DFT results

hexagonal ordered In0.5Ga0.5Se (space group P-6m2) by PBE+D3(BJ) => elastic constant C33 36.71 GPa, elastic constant C44 10.96 GPa
tetragonal BAlAs2 (space group P-4m2) by DFT (LDA) => elastic constant C33 191.6 GPa, elastic constant C44 75.22 GPa
AgYSi2O6 (space group P4/mmm), at 4 GPa by DFT (PBEsol) => elastic constant C33 381.8 GPa, elastic constant C44 177.3 GPa
trigonal ScCu2GaO4 (space group P-3m1) by DFT (PBEsol) => elastic constant C33 440.7 GPa, elastic constant C44 22.92 GPa, Poisson's ratio (Hill average) 0.353, longitudinal speed of sound in a polycrystal 6.401 km/s, transverse speed of sound in a polycrystal 3.054 km/s, elastic Debye temperature 449.2 K